Calculated properties

formula & space group & theory & remark & result \\
\hline
PtRuO$_4$ & #14 & r²SCAN & - & net magnetic moment μ 0.00 Bohr magnetons per atom \\
ordered MnCo$_2$Ga$_{0.75}$Al$_{0.25}$ & #166 & r²SCAN & - & magnetisation μ$_{0M}$ 0.00 T; spin polarisation P(E$_F$) 5 % \\
C$_{12}$H$_{10}$N$_2$O$_4$SZn & #15 & r2SCAN+rVV10 & - & 2p orbital population per N atom (occupied states) 3.7; N 2p-band center vs. VBM (occupied states) -4.80 eV; 1s orbital population per H atom (occupied states) 0.7; H 1s-band center vs. VBM (occupied states) -5.91 eV; 3d orbital population per Zn atom (occupied states) 9.9; Zn 3d-band center vs. VBM (occupied states) -4.73 eV \\
Ba$_2$RuOsO$_6$ & #166 & r²SCAN & - & mean Bader charge on barium atoms 1.62 e; mean Bader charge on ruthenium atoms 1.48 e; mean Bader charge on osmium atoms 2.19 e; mean Bader charge on oxygen atoms -1.15 e \\
La$_2$LuSe$_3$ & #164 & r2SCAN+rVV10 & - & bare conduction-electron plasma energy E$_p$ 5.07 eV; minimum principal-axis bare plasma energy ħω_p,min 4.91 eV; lowest plasmon frequency 11.99 eV; plasmonic quality factor −ε$_1$/ε$_2$ at 633 nm 0.91; solar energy absorption of an opaque layer 39 %; visible light transmittance of a 10 nm film 69 % \\
Sc$_5$Rh$_4$Pd & #123 & r²SCAN & metallic, and in good metals electrons carry most of the heat & bulk modulus divided by modulus of rigidity 3.23; longitudinal sound velocity 5.26 km s⁻¹; speed of sound (transverse waves) 2.46 km s⁻¹; average speed of sound 2.77 km s⁻¹; Debye characteristic temperature 322 K; minimum lattice contribution to the thermal conductivity 0.86 W/mK \\
C$_{11}$H$_{13}$CuNO$_6$ & #4 & r2SCAN+rVV10 & - & shear modulus μ 8.8 GPa; E-modulus 23.0 GPa; lateral contraction ratio ν 0.30; calculated density 1.79 g cm⁻³; inverse volume compressibility 19.1 GPa; universal anisotropic index 0.28 \\
Zr$_3$Ir$_2$Sn$_3$ & #189 & r²SCAN & - & N(E$_F$) including spin-orbit coupling 0.58 per eV per atom \\
MoSi & #63 & r²SCAN & - & bare conduction-electron plasma energy E$_p$ 3.56 eV; minimum principal-axis bare plasma energy ħω_p,min 3.04 eV; lowest plasmon frequency 22.49 eV; solar energy absorption of an opaque layer 50 %; visible light transmittance of a 10 nm film 20 %; spectral extent of optical hyperbolicity 0.00 eV \\
Ca2AgZn6 & Fm-3m & r²SCAN & - & cell volume per atom 19.6 Å³/atom \\
barium hexafluorohafnate (BaHfF$_6$) & #67 & r²SCAN & - & energy spacing of the two uppermost valence bands 0.00 eV \\
Ca$_2$Ir$_2$Pt & #71 & r²SCAN & - & cell volume per atom 20.7 Å³/atom \\